Computed values

Within DD-PBE0 on HSE06 geometries, the Pb_Ga defect in wurtzite GaN (charge 0, spin 1/2, about C3v symmetry, nucleus: Ga with 4 N at 1.92 to 1.95 Å, 1.92 Å from the atom with the most spin, mean of 3 alike) is found to have a quadrupole coupling eQVzz/h of ⁶⁹Ga of -6.84 MHz and a net spin on the atom (in its Voronoi cell) of 0.000 electrons.